DFT results

crystal, symmetry, case, functional, remark, result
β-MoGe2, I4/mmm, "(001) surface plane, 4.1 Å film", PBE+rVV10L, doubtful: it includes the strain energy of another functional's geometry, γ_surf 1.62 J m⁻²
Mo2Fe, Fmmm, "(001) surface plane, 19.3 Å film", DFT-PBE, -, workfunction 4.94 eV